Simulation summary

Task: estimate the OFR2 result for OsRuK₂O₂Cl₈ (space group P1̄, #2) (remark: doubtful: it includes the strain energy of another functional's geometry).
Answer: ΔE_mix vs. C2/m KOsOCl₄ and C2/m KRuOCl₄ -12.11 meV per atom